First-principles data

[PBEsol] orthorhombic GeSi₅ [Pmma]: directional harmonic mean hole mass ⟨1/mh*⟩⁻¹ = 0.198 m₀
[PBEsol] Sc3BAl2N6 [Amm2]: directional harmonic mean hole mass ⟨1/mh*⟩⁻¹ = 0.391 m₀